Simulation summary

According to PBEsol on rescaled r2SCAN geometries, interstitial N in WSi2 (I4/mmm) (under 1 bar of N2, if no compound forms) (remark: not checked against measurements) has a log10 of the nitrogen solubility (atoms per host atom) at 100 °C of -41.4, a log10 of the nitrogen solubility (atoms per host atom) at 400 °C of -25.0 and a log10 of the nitrogen solubility (atoms per host atom) at 800 °C of -17.4. At the PBEsol on rescaled r2SCAN geometries level, the point defect $\mathrm{N_{i}}$ in MoP (P-6m2) (under 1 bar of N2, if no compound forms) (remark: not checked against measurements) shows a log10 of the nitrogen solubility (atoms per host atom) at 100 °C of -38.8, a log10 of the nitrogen solubility (atoms per host atom) at 400 °C of -23.6 and a log10 of the nitrogen solubility (atoms per host atom) at 800 °C of -16.6. According to r2SCAN+rVV10 on rescaled r2SCAN geometries, N trapped at a vacancy in Ag (Fm-3m) (vacancies in equilibrium, under 1 bar of N2, if no compound forms) (remark: not checked against measurements; a site further from the vacancy may bind it more) has a log10 of the nitrogen solubility (atoms per host atom) at 100 °C of -55.5, a log10 of the nitrogen solubility (atoms per host atom) at 400 °C of -32.2 and a log10 of the nitrogen solubility (atoms per host atom) at 800 °C of -21.3.